DFT results

According to r2SCAN with semicore states, an O atom (bonded to 1 Ga and 3 Zn at 1.92 to 2.04 Å) in amorphous In-Ga-Zn-O (In:Ga:Zn = 1:1:4) (pristine structure from quench run 3) (remark: such values missed their lab check; a learned potential made the glass) has a NQCC C_Q for ¹⁷O of -2.72 MHz.
At the LAK on r2SCAN geometries level, an O atom (bonded to 1 Ga and 2 Zn; 3.12 Å from the defect) at an O vacancy holding one H (charge +1; as H on metal; the missing O was bonded to 1 In, 1 Ga and 1 Zn; nearest metals Zn at 1.8 Å, Ga at 2.2 Å, In at 2.2 Å, Ga at 3.2 Å and Zn at 3.7 Å) in low-density amorphous InGaZnO4 (4.75 g/cm³) (remark: such values missed their lab check; a learned potential made the glass) shows a NQCC C_Q for ¹⁷O of 5.39 MHz.